Calculated properties

In4As3N [Pm-3m]
functional: HISS
D(E) averaged from about 0.4 eV below to about 0.4 eV above EF: 0.358 states/eV per atom
max. Γ phonon freq. (computed cell): 213.2 cm-1

Re₄S₄Te₃Se [R3m, no. 160], (0001)-plane biaxial strain: +0.5%
functional: DFT (LDA)
D(E) averaged from about 0.4 eV below to about 0.4 eV above EF: 0.177 states/eV per atom
strain energy: 0.528 meV atom⁻¹
half-trace of the in-plane stress tensor (compression negative): 0.933 GPa